Calculated properties

compound, symmetry, method, result
C6H3Li2N3O7, P21, r2SCAN+rVV10, "carbon 2p occupation number per atom 2.3; carbon 2p band centre (filled states only, valence band top at zero) -5.64 eV; oxygen 2p occupation number per atom 4.6; oxygen 2p band centre (filled states only, valence band top at zero) -3.22 eV; nitrogen 2p occupation number per atom 2.8; nitrogen 2p band centre (filled states only, valence band top at zero) -4.62 eV"
SiOCl2, P-1, r2SCAN+rVV10, computed VBM–CBM gap 6.24 eV
tetragonal RhIrGa2, "P4/mmm, tetragonal", DFT (r2SCAN), unscreened Drude ħω_p 5.21 eV; lowest plasmon energy 19.78 eV; solar absorptance αs (opaque) 46 %; luminous transmittance of a 10 nm thick film 27 %; spectral width of the hyperbolic regime 0.00 eV; interband ε2 averaged over 800–2500 nm 21
monoclinic PbAtBr2, "C2/m, monoclinic", hybrid DFT (HSE06), computed smallest direct gap 2.17 eV; computed SOC-corrected band gap 1.55 eV; computed minimum direct band gap with spin-orbit coupling 1.59 eV
cubic PtSnTe, "P213, cubic", DFT (r2SCAN), average volume per atom 23.4 Å³/atom
orthorhombic La5Pt2Au2, "Cmce, orthorhombic", DFT (r2SCAN), DOS at EF with SOC 1.00 per eV per atom
cubic TbH3, "Fm-3m, cubic", DFT (r2SCAN), solar absorptance αs (opaque) 62 %; luminous transmittance of a 10 nm thick film 34 %; interband ε2 averaged over 800–2500 nm 7.5
cubic AmTe, "Fm-3m, cubic", r2SCAN+rVV10, DOS at EF with SOC 0.33 per eV per atom